DFT results

| Formula | Space group | System | Functional | Result |
|---|---|---|---|---|
| hexagonal Zr3NiPtAuZn3 | P-6, no. 174 | - | r2SCAN | EFG V_zz (Pt) 39.7 ×10²¹ V/m²; η_Q(Pt) 0.00; EFG V_zz (Au) 17.6 ×10²¹ V/m²; η_Q(Au) 0.00 |
| rhombohedral Au2GeBi | R-3m, no. 166 | - | r2SCAN | EFG V_zz (Au) 1.65 ×10²¹ V/m²; η_Q(Au) 0.00; Au NQCC (absolute value) 21.8 MHz; position of the highest-frequency peak in the gold NQR spectrum 10.9 MHz |
| monoclinic Ba8PdSn2 | C2/m, no. 12 | - | r2SCAN | EFG V_zz (Pd) 2.81 ×10²¹ V/m²; η_Q(Pd) 0.62; Pd NQCC (absolute value) 44.8 MHz; position of the highest-frequency peak in the palladium NQR spectrum 12.6 MHz; EFG V_zz (Sn) 6.11 ×10²¹ V/m²; η_Q(Sn) 0.80 |
| Ba2Rh3AuSn4 | P-4m2 | - | r2SCAN | EFG V_zz (Au) 14.2 ×10²¹ V/m²; η_Q(Au) 0.00 |
| hexagonal Sc3CoSn | P6_3/mmc, no. 194 | tin-119 Mössbauer spectra | r2SCAN | EFG V_zz (Sn) -8.30 ×10²¹ V/m² |
| SrHgBe2F8 | C2/m | - | r2SCAN | EFG V_zz (Hg) -20.1 ×10²¹ V/m²; η_Q(Hg) 0.66 |
| monoclinic Ni5IrSe12 | C2/m, no. 12 | - | r2SCAN+rVV10 | EFG V_zz (Ir) 12.6 ×10²¹ V/m²; η_Q(Ir) 0.01; Ir NQCC (absolute value) 248 MHz; position of the highest-frequency peak in the iridium NQR spectrum 124 MHz |
| tetragonal Nb2PtAu | I4/mmm, no. 139 | - | r2SCAN | EFG V_zz (Pt) -16.9 ×10²¹ V/m²; η_Q(Pt) 0.00 |
| rhombohedral Cs8AuI4Cl3 | R-3m, no. 166 | - | r2SCAN+rVV10 | EFG V_zz (Au) -2.06 ×10²¹ V/m²; η_Q(Au) 0.00; Au NQCC (absolute value) 27.3 MHz; position of the highest-frequency peak in the gold NQR spectrum 13.6 MHz |
| monoclinic Cu2Au2Zn7 | C2/m, no. 12 | - | r2SCAN | EFG V_zz (Au) 12.8 ×10²¹ V/m²; η_Q(Au) 0.12 |
| LaCo4Ga6 | P-6m2 | - | r2SCAN | EFG V_zz (La) -8.06 ×10²¹ V/m²; η_Q(La) 0.02; La NQCC (absolute value) 40.2 MHz; position of the highest-frequency peak in the lanthanum NQR spectrum 8.60 MHz |
| tetragonal Ti2AuIn | P4/mmm, no. 123 | - | r2SCAN | EFG V_zz (Au) -27.6 ×10²¹ V/m²; η_Q(Au) 0.00 |
| tetragonal Ca2OsO6 | P4_2/mnm, no. 136 | - | r2SCAN | EFG V_zz (Os) -5.34 ×10²¹ V/m²; η_Q(Os) 0.50 |
| orthorhombic YIrH5 | Immm, no. 71 | - | r2SCAN | EFG V_zz (Ir) 38.3 ×10²¹ V/m²; η_Q(Ir) 0.20; Ir NQCC (absolute value) 756 MHz; position of the highest-frequency peak in the iridium NQR spectrum 381 MHz |
| orthorhombic ZrRhIrCu | Pmmm, no. 47 | - | r2SCAN | EFG V_zz (Ir) -14.2 ×10²¹ V/m²; η_Q(Ir) 0.53; Ir NQCC (absolute value) 281 MHz; position of the highest-frequency peak in the iridium NQR spectrum 147 MHz |
| Sc2MgAg2Au2In | P-4m2 | - | r2SCAN | EFG V_zz (Au) 1.75 ×10²¹ V/m²; η_Q(Au) 0.54; Au NQCC (absolute value) 23.1 MHz; position of the highest-frequency peak in the gold NQR spectrum 12.1 MHz |
| rhombohedral Ba6RhPtAu2 | R3, no. 146 | - | r2SCAN | EFG V_zz (Pt) -1.02 ×10²¹ V/m²; η_Q(Pt) 0.00 |
| tetragonal NdOsSi3 | I4mm, no. 107 | - | r2SCAN | EFG V_zz (Os) -6.14 ×10²¹ V/m²; η_Q(Os) 0.00; Os NQCC (absolute value) 128 MHz; position of the highest-frequency peak in the osmium NQR spectrum 63.8 MHz |
| hexagonal Y3Au2In3 | P-62m, no. 189 | - | r2SCAN | EFG V_zz (Au) 9.02 ×10²¹ V/m²; η_Q(Au) 0.00; Au NQCC (absolute value) 119 MHz; position of the highest-frequency peak in the gold NQR spectrum 59.7 MHz |
| hexagonal Ca6PdGe2 | P-62m, no. 189 | - | r2SCAN | EFG V_zz (Pd) 5.93 ×10²¹ V/m²; η_Q(Pd) 0.00; Pd NQCC (absolute value) 94.6 MHz; position of the highest-frequency peak in the palladium NQR spectrum 28.4 MHz; EFG V_zz (Ge) 2.46 ×10²¹ V/m²; η_Q(Ge) 0.00 |
| orthorhombic Hf6Ru5Ir | Immm, no. 71 | - | r2SCAN | EFG V_zz (Ir) 1.83 ×10²¹ V/m²; η_Q(Ir) 0.06; Ir NQCC (absolute value) 36.1 MHz; position of the highest-frequency peak in the iridium NQR spectrum 18.1 MHz |
| orthorhombic ZrFeIr | Imma, no. 74 | - | r2SCAN | EFG V_zz (Ir) -21.2 ×10²¹ V/m²; η_Q(Ir) 0.23; Ir NQCC (absolute value) 417 MHz; position of the highest-frequency peak in the iridium NQR spectrum 211 MHz |
| orthorhombic TiNiRuIr | Pmmm, no. 47 | - | r2SCAN | EFG V_zz (Ir) 8.49 ×10²¹ V/m²; η_Q(Ir) 0.87; Ir NQCC (absolute value) 167 MHz; position of the highest-frequency peak in the iridium NQR spectrum 93.7 MHz |
| orthorhombic Ba3Pt2Zn3 | Cmcm, no. 63 | - | r2SCAN | EFG V_zz (Pt) 19.7 ×10²¹ V/m²; η_Q(Pt) 0.46 |
| tetragonal Ta3PdAu | I4mm, no. 107 | - | r2SCAN | EFG V_zz (Au) -12.2 ×10²¹ V/m²; η_Q(Au) 0.00 |
| monoclinic Sr2CuAu | P2_1/m, no. 11 | - | r2SCAN | EFG V_zz (Au) 15.1 ×10²¹ V/m²; η_Q(Au) 0.74 |
| orthorhombic CaPtZn2 | Cmcm, no. 63 | - | r2SCAN | EFG V_zz (Pt) 10.9 ×10²¹ V/m²; η_Q(Pt) 0.12 |
| orthorhombic IrIn6Bi2 | Amm2, no. 38 | - | r2SCAN+rVV10 | EFG V_zz (Ir) -2.77 ×10²¹ V/m²; η_Q(Ir) 0.39; Ir NQCC (absolute value) 54.6 MHz; position of the highest-frequency peak in the iridium NQR spectrum 28.0 MHz; η_Q(Bi) 0.39 |
| triclinic C11H8Cl3HgN3O | P-1, no. 2 | - | r2SCAN+rVV10 | EFG V_zz (Hg) -34.6 ×10²¹ V/m²; η_Q(Hg) 0.36; Hg NQCC (absolute value) 324 MHz; position of the highest-frequency peak in the mercury NQR spectrum 165 MHz; η_Q(O) 0.11 |
| monoclinic La8Au2In | C2/m, no. 12 | - | r2SCAN | EFG V_zz (Au) 26.6 ×10²¹ V/m²; η_Q(Au) 0.30; Au NQCC (absolute value) 351 MHz; position of the highest-frequency peak in the gold NQR spectrum 178 MHz; EFG V_zz (In) -0.83 ×10²¹ V/m²; η_Q(In) 0.37 |
| hexagonal CoPt3 | P-6m2, no. 187 | - | r2SCAN | EFG V_zz (Co) -2.18 ×10²¹ V/m²; Co NQCC (absolute value) 22.2 MHz; position of the highest-frequency peak in the cobalt NQR spectrum 4.75 MHz |
| monoclinic Rh6PtGa | C2/m, no. 12 | - | r2SCAN | EFG V_zz (Pt) -4.00 ×10²¹ V/m²; η_Q(Pt) 0.15 |